Calculations on an isolated slab of 6 cation layers cleaved from bulk Fm-3m fluorite CeO2 parallel to (100) (double-sided HCl adsorption, 1 per side per 29 Å² cell) with r2SCAN+rVV10 (remark: not checked against measurements) yield a mean bond length of Cl bound to 2 cations (at the surface) of 2.84 Å, a mean Bader charge of Cl bound to 2 cations (at the surface) of -0.66 e, a mean bond length of O bound to 2 cations (at the surface) of 2.08 Å, a mean Bader charge of O bound to 2 cations (at the surface) of -1.01 e, a mean bond length of O bound to 4 cations (at the surface) of 2.40 Å and a mean Bader charge of O bound to 4 cations (at the surface) of -1.21 e.